Computed values

- LiLa2AuO2Te2 (P-4m2), -0.75% equibiaxial strain in (001): MS-B86bl strain energy 1.244 meV atom⁻¹, mean in-plane normal stress in the tension-positive convention -0.837 GPa
- SrCuTeF (P4/nmm), under uniaxial strain of +2.4% in the [100] direction: CHGNet 0.3.0 (machine-learned potential) strain energy 1.533 meV atom⁻¹, longitudinal stress in uniaxial tension (+) or compression (−) 0.967 GPa
- In4Sb3Bi (P-43m), +4.5% equibiaxial strain in (001): PBEsol strain energy 21.20 meV atom⁻¹, mean in-plane normal stress in the tension-positive convention 2.079 GPa
- scheelite-type hafnium orthosilicate, -1.2% equibiaxial strain in (110): MACE-MPA-0 (machine-learned potential) strain energy 3.517 meV atom⁻¹, mean in-plane normal stress in the tension-positive convention -4.794 GPa
- LaNiO3 (Imma), +2.25% shear strain between [010] and [001]: PET-MAD-S 1.6 (machine-learned potential) strain energy 1.620 meV atom⁻¹, shear stress τ 2.036 GPa
- chalcopyrite GaAlN2, -2.25% (001) biaxial strain, out-of-plane dimension fixed: PET-OMat-S (machine-learned potential) strain energy 15.12 meV atom⁻¹, mean in-plane normal stress in the tension-positive convention -10.09 GPa
- CdZn4Se2Te3 (R3m), -1% uniaxial strain along [1-100]: r2SCAN strain energy 0.526 meV atom⁻¹, longitudinal stress in uniaxial tension (+) or compression (−) -0.618 GPa
- GaBAs2 (P3m1), -1.2% equibiaxial strain in (0001): SCAN strain energy 3.676 meV atom⁻¹, mean in-plane normal stress in the tension-positive convention -2.932 GPa
- Zn5SSe4 (R3m), -1.2% equibiaxial strain in (11-20): PBEsol strain energy 2.466 meV atom⁻¹, mean in-plane normal stress in the tension-positive convention -1.525 GPa
- BN (F-43m), -2.4% uniaxial strain along [001]: PET-MAD-S 1.6 (machine-learned potential) strain energy 6.765 meV atom⁻¹, longitudinal stress in uniaxial tension (+) or compression (−) -15.35 GPa
- Cd2Si2PSbAs2 (C2), under uniaxial strain of +1% in the [010] direction: mBEEF strain energy 0.474 meV atom⁻¹, longitudinal stress in uniaxial tension (+) or compression (−) 0.688 GPa
- InGa2BP4 (R3m), -0.5% equibiaxial strain in (0001): GFN1-xTB (tight binding) strain energy 0.502 meV atom⁻¹, mean in-plane normal stress in the tension-positive convention -0.778 GPa
- InAl3N4 (Amm2), -1.6% uniaxial strain along [100]: r2SCAN strain energy 2.773 meV atom⁻¹, longitudinal stress in uniaxial tension (+) or compression (−) -4.645 GPa
- Ta4W (R-3m), under uniaxial strain of -4.5% in the [11-20] direction: EAM (force field) strain energy 25.12 meV atom⁻¹, longitudinal stress in uniaxial tension (+) or compression (−) -9.780 GPa
- TaPtGa (F-43m), under uniaxial strain of +2% in the [110] direction: PET-OMAD-S (machine-learned potential) strain energy 4.272 meV atom⁻¹, longitudinal stress in uniaxial tension (+) or compression (−) 3.904 GPa
- RbK2NaBr4 (P2/m), +1.5% equibiaxial strain in (001): rev-vdW-DF2 strain energy 1.066 meV atom⁻¹, mean in-plane normal stress in the tension-positive convention 0.314 GPa
- LiHg2AlSe4 (I-4), +3% biaxial strain in the (110) plane: PET-MAD-S 1.6+D3(BJ) (machine-learned potential) strain energy 11.62 meV atom⁻¹, mean in-plane normal stress in the tension-positive convention 2.347 GPa
- Ruddlesden-Popper Ba2ZrO4 (I4/mmm), -3% equibiaxial strain in (001): SevenNet-l3i5+D3(BJ) (machine-learned potential) strain energy 24.25 meV atom⁻¹, mean in-plane normal stress in the tension-positive convention -8.069 GPa
- GeSi2 (P-3m1), -1.5% biaxial strain in the (0001) plane: PBEsol strain energy 6.296 meV atom⁻¹, mean in-plane normal stress in the tension-positive convention -3.236 GPa
- 2H-tin(IV) sulfide, -1.6% equibiaxial strain in (10-10): r2SCAN+rVV10 strain energy 3.771 meV atom⁻¹, mean in-plane normal stress in the tension-positive convention -1.491 GPa
- Al2PSb (P3m1), -1.5% uniaxial strain along [11-20]: PET-OMat-S (machine-learned potential) strain energy 1.617 meV atom⁻¹, longitudinal stress in uniaxial tension (+) or compression (−) -1.379 GPa
- herzenbergite (tin(II) sulfide), ε = -2.25% along [010], all other strain components zero: LDA (remark: doubtful: it relaxed to a cell whose proportions differ from the given one's by over 8%) strain energy 3.992 meV atom⁻¹, longitudinal stress in uniaxial tension (+) or compression (−) -2.497 GPa
- tetragonal strontium tungstate, under uniaxial strain of +1.5% in the [110] direction: PBEsol strain energy 0.920 meV atom⁻¹, longitudinal stress in uniaxial tension (+) or compression (−) 1.348 GPa
- LaAlSeS (Pm), +0.8% equibiaxial strain in (001): PBEsol strain energy 1.122 meV atom⁻¹, mean in-plane normal stress in the tension-positive convention 0.982 GPa
- HgZn4S5 (I-4), +0.8% biaxial strain in the (001) plane: Stillinger-Weber (force field) strain energy 0.728 meV atom⁻¹, mean in-plane normal stress in the tension-positive convention 0.695 GPa
- Rb4Li2BiSb (Amm2), -1.5% uniaxial strain along [001]: rev-vdW-DF2 strain energy 0.473 meV atom⁻¹, longitudinal stress in uniaxial tension (+) or compression (−) -0.246 GPa
- InGa2N3 (I-4m2), +3% uniaxial strain along [001], other dimensions held: PBEsol strain energy 8.064 meV atom⁻¹, longitudinal stress in uniaxial tension (+) or compression (−) 6.888 GPa
- RaSr2Se3 (P-3m1), +2% (11-20) biaxial strain, out-of-plane dimension fixed: PBEsol strain energy 7.759 meV atom⁻¹, mean in-plane normal stress in the tension-positive convention 1.828 GPa
- InAl5As3Sb3 (P3m1), -1.5% biaxial strain in the (11-20) plane: PBEsol strain energy 4.515 meV atom⁻¹, mean in-plane normal stress in the tension-positive convention -1.811 GPa
- Cs2KRbCa4Sb4 (I4mm), under uniaxial strain of -1.5% in the [100] direction: PBEsol strain energy 0.904 meV atom⁻¹, longitudinal stress in uniaxial tension (+) or compression (−) -0.482 GPa
- IrN2 (iridium pernitride) (P21/c), ε = +2.4% along [010], all other strain components zero: PBEsol strain energy 13.42 meV atom⁻¹, longitudinal stress in uniaxial tension (+) or compression (−) 19.05 GPa
- HoCo3B2 (P6/mmm), +1.5% uniaxial strain along [11-20]: SevenNet-l3i5 (machine-learned potential) strain energy 1.551 meV atom⁻¹, longitudinal stress in uniaxial tension (+) or compression (−) 3.012 GPa